{"formula": "trigonal Mo₂Pt₂Se₅Te₃", "sg": "P3m1, trigonal", "xc": "r2SCAN+rVV10", "lowest zone-centre optic mode frequency (negative when imaginary) [1/cm]": 14.09}
{"formula": "orthorhombic Co₃Ni₃GeSi₅", "sg": "Pmm2, orthorhombic", "xc": "PET-OMat-S (machine-learned potential)", "lowest zone-centre optic mode frequency (negative when imaginary) [1/cm]": 71.14}
{"formula": "monoclinic Pt₂Co₂GeSi₃", "sg": "Pm, monoclinic", "xc": "MACE-MPA-0 (machine-learned potential)", "lowest zone-centre optic mode frequency (negative when imaginary) [1/cm]": 67.24}
{"formula": "trigonal Ge₂PbS₃", "sg": "P-3m1, trigonal", "xc": "PET-OMAD-S (machine-learned potential)", "lowest zone-centre optic mode frequency (negative when imaginary) [1/cm]": -62.93}
{"formula": "rhombohedral In₃GaAl₃Sb₇", "sg": "R3m, rhombohedral", "xc": "PET-OMAD-S+D3(BJ) (machine-learned potential)", "lowest zone-centre optic mode frequency (negative when imaginary) [1/cm]": 22.33}
{"formula": "RbTiPO5", "sg": "Pna21", "xc": "PBEsol", "lowest zone-centre optic mode frequency (negative when imaginary) [1/cm]": 50.20, "mean clamped-ion dielectric constant": 3.765, "mean long-wavelength refractive index": 1.940, "experimental value": "refractive index 1.854 (single crystal, greatest principal value)"}
{"formula": "tetragonal YLi₂Sn₂", "sg": "P4/nmm, tetragonal", "xc": "PET-OMat-S (machine-learned potential)", "lowest zone-centre optic mode frequency (negative when imaginary) [1/cm]": 57.47}
{"formula": "monoclinic Al₅Sn₂", "sg": "C2/m, monoclinic", "xc": "PET-OMAD-S (machine-learned potential)", "lowest zone-centre optic mode frequency (negative when imaginary) [1/cm]": 46.67}
{"formula": "rhombohedral ScInN₂", "sg": "R-3m, rhombohedral", "xc": "PBEsol", "lowest zone-centre optic mode frequency (negative when imaginary) [1/cm]": 133.2, "mean clamped-ion dielectric constant": 9.094, "mean long-wavelength refractive index": 3.016, "birefringence n∥ − n⊥ relative to the optic axis": -0.088}
{"formula": "monoclinic C₃H₅N₅", "sg": "P2₁/c, monoclinic", "xc": "r2SCAN+D3(BJ)", "lowest zone-centre optic mode frequency (negative when imaginary) [1/cm]": 28.32}
{"formula": "monoclinic Cd₂Zr₃O₈", "sg": "C2/m, monoclinic", "xc": "SevenNet-l3i5 (machine-learned potential)", "lowest zone-centre optic mode frequency (negative when imaginary) [1/cm]": 82.73}
{"formula": "monoclinic C₂N₂O₆S₂", "sg": "C2/c, monoclinic", "case": "at 6 GPa", "xc": "r2SCAN+D3(BJ)", "lowest zone-centre optic mode frequency (negative when imaginary) [1/cm]": 83.17}
{"formula": "rhombohedral Sn₆NO", "sg": "R-3, rhombohedral", "xc": "PBEsol", "lowest zone-centre optic mode frequency (negative when imaginary) [1/cm]": -174.1}
{"formula": "tetragonal Ni₅In₂Bi", "sg": "I4/mmm, tetragonal", "xc": "PET-OMat-S (machine-learned potential)", "lowest zone-centre optic mode frequency (negative when imaginary) [1/cm]": -68.65}
{"formula": "rhombohedral Co₃Ga₂Al₂", "sg": "R-3m, rhombohedral", "xc": "PET-OMat-S (machine-learned potential)", "lowest zone-centre optic mode frequency (negative when imaginary) [1/cm]": 116.5}
{"formula": "triclinic C₅₄H₅₈Sn₂", "sg": "P-1, triclinic", "xc": "PET-OMAD-S+D3(BJ) (machine-learned potential)", "lowest zone-centre optic mode frequency (negative when imaginary) [1/cm]": 26.55}
{"formula": "tetragonal Ba₂Mn₃Sb₂O₂", "sg": "I4/mmm, tetragonal", "xc": "PET-OMat-S (machine-learned potential)", "remark": "doubtful: it relaxed to a cell whose proportions differ from the given one's by over 8%", "lowest zone-centre optic mode frequency (negative when imaginary) [1/cm]": 55.44}
{"formula": "tetragonal CaLaN", "sg": "P4/nmm, tetragonal", "xc": "SG4", "lowest zone-centre optic mode frequency (negative when imaginary) [1/cm]": 49.47}
{"formula": "L10 NiFe", "case": "+2.25% uniaxial strain along [110], other dimensions held", "xc": "CHGNet 0.3.0 (machine-learned potential)", "lowest zone-centre optic mode frequency (negative when imaginary) [1/cm]": 126.0}
{"formula": "cubic Sc₃GeN", "sg": "Pm-3m, cubic", "xc": "N12", "lowest zone-centre optic mode frequency (negative when imaginary) [1/cm]": 141.1}
{"formula": "orthorhombic Ba₂SrTi₃O₉", "sg": "Amm2, orthorhombic", "xc": "MACE-MPA-0 (machine-learned potential)", "lowest zone-centre optic mode frequency (negative when imaginary) [1/cm]": -86.04}
{"formula": "Ca2Ti2O5", "sg": "Pmmm", "xc": "MACE-MPA-0 (machine-learned potential)", "lowest zone-centre optic mode frequency (negative when imaginary) [1/cm]": -86.33}
{"formula": "orthorhombic TlAlPAs", "sg": "Pmm2, orthorhombic", "xc": "MACE-MPA-0 (machine-learned potential)", "lowest zone-centre optic mode frequency (negative when imaginary) [1/cm]": 30.76}
{"formula": "cubic NaBa₂O₆Cl", "sg": "Fm-3m, cubic", "xc": "MACE-MPA-0 (machine-learned potential)", "lowest zone-centre optic mode frequency (negative when imaginary) [1/cm]": -333.5}
{"formula": "tetragonal SrInAlS₄", "sg": "P4/nbm, tetragonal", "xc": "PET-OMat-S (machine-learned potential)", "lowest zone-centre optic mode frequency (negative when imaginary) [1/cm]": 55.15}
{"formula": "monoclinic Sc₂GeO₅", "sg": "C2/c, monoclinic", "case": "+2% uniaxial strain along [010]", "xc": "PBEsol", "lowest zone-centre optic mode frequency (negative when imaginary) [1/cm]": 94.02, "mean clamped-ion dielectric constant": 3.994, "mean long-wavelength refractive index": 1.998}
{"formula": "triclinic C₈H₁₂O₄", "sg": "P-1, triclinic", "case": "at 4 GPa", "xc": "rVV10", "lowest zone-centre optic mode frequency (negative when imaginary) [1/cm]": 100.1}
{"formula": "rhombohedral KTaO₂", "sg": "R3m, rhombohedral", "xc": "SevenNet-l3i5 (machine-learned potential)", "lowest zone-centre optic mode frequency (negative when imaginary) [1/cm]": 115.8}
{"formula": "monoclinic LaAuS₂", "sg": "Pc, monoclinic", "xc": "MACE-MPA-0+D3(BJ) (machine-learned potential)", "lowest zone-centre optic mode frequency (negative when imaginary) [1/cm]": 26.24}
{"formula": "WMo2Co", "sg": "R-3m", "xc": "EAM (force field)", "remark": "doubtful: it relaxed to a cell whose proportions differ from the given one's by over 8%", "lowest zone-centre optic mode frequency (negative when imaginary) [1/cm]": 65.83}
{"formula": "cubic Sc₆Ga₂N", "sg": "Fm-3m, cubic", "xc": "MACE-MPA-0 (machine-learned potential)", "lowest zone-centre optic mode frequency (negative when imaginary) [1/cm]": 57.60}
{"formula": "tetragonal RuCu₄Au₄", "sg": "I4/mmm, tetragonal", "xc": "SevenNet-l3i5 (machine-learned potential)", "remark": "doubtful: it relaxed to a cell whose proportions differ from the given one's by over 8%", "lowest zone-centre optic mode frequency (negative when imaginary) [1/cm]": 33.06}